Computed values

trigonal CaAl12Si4O27 [P-3]
functional: r2SCAN
magnetic moment: 0.00 μB/atom

orthorhombic TlCaCl3 [Pnma]
functional: r2SCAN+rVV10
magnetic moment: 0.00 μB/atom

cubic Ba2PdSb [Fm-3m]
functional: r2SCAN
magnetic moment: 0.00 μB/atom

monoclinic GeOF2 [P21/c]
functional: r2SCAN+rVV10
magnetic moment: 0.00 μB/atom

hexagonal WTe2 [P63/mmc]
functional: HSE06+D3
magnetic moment: 0.00 μB/atom

cubic perovskite RbHgF3
functional: r2SCAN
magnetic moment: 0.00 μB/atom

Pt2Bi3Sb [R-3]
functional: r2SCAN+rVV10
magnetic moment: 0.00 μB/atom

rhombohedral CaNiO3 [R-3]
functional: r2SCAN+U
magnetic moment: 0.00 μB/atom

orthorhombic ReFeP [Pnma]
functional: r2SCAN
magnetic moment: 0.00 μB/atom

Zr2TcCo [Fm-3m]
functional: r2SCAN
magnetic moment: 0.00 μB/atom

monoclinic CsSi3P3 [P2/m]
functional: r2SCAN+rVV10
magnetic moment: 0.00 μB/atom

1T-MoS2
functional: r2SCAN+D4
magnetic moment: 0.00 μB/atom

YIrSn [P-62m]
functional: r2SCAN
magnetic moment: 0.00 μB/atom

AuScS2 [P63/mmc]
functional: r2SCAN+rVV10
magnetic moment: 0.00 μB/atom

hexagonal ScRuP [P-62m]
functional: r2SCAN
magnetic moment: 0.00 μB/atom

hexagonal VCrSi4 [P6422]
functional: r2SCAN
magnetic moment: 0.17 μB/atom